Simulation summary

optB88-vdW predicts that the neutral H_i defect in tetragonal Ca4SSb2 (space group #122) (pure-element reservoirs, 28-atom supercell) has an E_form of 0.43 eV.